Calculated properties

- erniggliite (As2S6SnTl2): LDA electron effective mass 0.42 m_e
- C3NNb4 (Pmm2): PET-OMat-S (machine-learned potential) energy relative to the Fmm2 order -1.314 meV/atom
- CMoTi (P3m1): PBE volume 12.6 Å³/atom
- indium monotelluride, sheet, keeping the InSe lattice: PBE ionization potential 5.00 eV
- ordered NbAs0.5P0.5 (Imm2): PET-OMat-S (machine-learned potential) volume 17.0 Å³/atom
- ordered PtGe0.25Si0.75 (R3m): PET-OMat-S (machine-learned potential) lowest optical phonon at the zone centre (negative if imaginary) -57.14 cm⁻¹
- β-diniobium nitride: PBEsol volume 13.2 Å³/atom
- ordered W0.75Mo0.25O3 (P4/mmm): PBEsol theoretical smallest direct gap 0.241 eV
- chromium antimonide (P63/mmc), initial structure: wurtzite: PW91 magnetic moment 1.53 μB/atom
- VW (Cmmm), +1% (001) biaxial strain: r²SCAN density of states at the Fermi level 0.901 states/eV per atom, mean Fermi velocity 4.938 10⁵ m/s
- AuPt (P-6m2): PBEsol lowest optical phonon at the zone centre (negative if imaginary) 38.67 cm⁻¹
- Cl2KPPb2 (P-6m2), at 8 gigapascals: r²SCAN volume 24.7 Å³/atom